DFT results

PBEsol predicts that diffusion of the pair of substitutional Cl and a vacancy on Ru sites along the Σ3 (111)[1-10] symmetric tilt grain boundary in CsCl-type RuAl (remark: not checked against measurements) has a segregation energy relative to the same defect in bulk RuAl (negative = favourable) of -3.17 eV.
r2SCAN predicts that diffusion of the Al self-interstitial along the coincidence interface of RuAl(110) with O-terminated α-quartz SiO2(0001) (10:6 supercell match, relative rotation 0°, with the strain (1.1% and -1%) applied to SiO2) (remark: this method missed its lab check; an idealized interface; the host has moments that may be an artifact; not relaxed in its magnetic state; the defect's lowest form includes an antisite, and might come apart; the interface was relaxed in a higher electronic state) has a segregation energy relative to the same defect in bulk RuAl (negative = favourable) of -5.38 eV.
r2SCAN predicts that diffusion of the Ru vacancy along the coincidence interface of RuAl(110) with N-terminated TiN(111) (matched at 13:21 surface cells, rotated by 11.3°, TiN strained by 1.7% and -1.2%) (remark: this method missed its lab check; an idealized interface) has a segregation energy relative to the same defect in bulk RuAl (negative = favourable) of -2.06 eV.